Simulation summary

| Crystal | Space group | Theory | Wulff-shape surface energy Σγ_hkl A_hkl/ΣA_hkl [J/m^2] | Fraction of the Wulff shape covered by the predominant {hkl} family [%] | Equilibrium morphology flatness | E_form (5 nm NP) [eV per atom] |
|---|---|---|---|---|---|---|
| BeCN2 | No. 185 | r²SCAN | 1.09 | 53 | 1 | -0.521 |